Computed values

With RPBE on rescaled r2SCAN geometries, we obtain for an unsupported (0001) film with a thickness of 3.98 nm, made of MoP [P$\bar{6}$m2] (25-atomic-layer slab with two Mo-terminated surfaces) (remark: this method missed its lab check on elements' work functions) a work function of 3.92 eV.

Calculations on one Ti adatom on unsupported graphene with a tri-vacancy (adsorption geometry, 69-atom sheet under periodic boundary conditions) with r2SCAN+rVV10 yield a work function (on the atom's side) of 4.35 eV.

With r2SCAN+rVV10, we obtain for a lone Cr atom on free-standing graphene with a single C vacancy, strained by +6% biaxially (adsorption geometry, 71-atom sheet under periodic boundary conditions) a work function (on the atom's side) of 4.43 eV.

With rev-vdW-DF2, we obtain for adsorbed BH on the (111) surface of copper (simulation cell of 0.9 nm² in the surface plane) a work function (15.5 per nm²) of 5.46 eV, a mean Bader charge per adsorbate (15.5 per nm²) of -0.09 e, a work function (18.9 per nm²) of 4.88 eV and a mean Bader charge per adsorbate (18.9 per nm²) of -0.08 e.

Calculations on an adlayer of atomic Ni on Ni-terminated δ-Ni2Si(100) (axes b < a < c) (1.05 nm² cell) with rev-vdW-DF2 (remark: lies above a mixture of thinner and denser layers in rev-vdW-DF2) yield a work function (17.2 per nm²) of 5.08 eV and a mean Bader charge per adsorbate (17.2 per nm²) of -0.10 e.

With r2SCAN+rVV10, we obtain for a coherent epitaxial Mg film on W(100) (3 ML thick) (remark: the slab's magnetism may be an artefact) a work function of 3.62 eV, a shortest distance from the first layer to substrate W of 2.85 Å and a magnitude of the top layer's Hirshfeld spin moment per atom of 0.00 μB.

With rev-vdW-DF2, we obtain for adsorbed C$_{2}$H$_{5}$ on the (110) surface of molybdenum (simulation cell of 1.12 nm² in the surface plane) (remark: a forced packing, past saturation) a work function (9.8 per nm²) of 3.15 eV and a mean Bader charge per adsorbate (9.8 per nm²) of -0.48 e.

Calculations on initially bare NiSi(010), in the setting Pnma, whose b is the shortest axis, after adsorbing 14.2 Br per nm² (1.13 nm² cell) with rev-vdW-DF2//r2SCAN+rVV10 (remark: a rebuilt layer, which a real surface needn't reach; the starting surface has a lower form) yield a work function of 5.75 eV and a change in work function from the unmodified surface of 0.88 eV.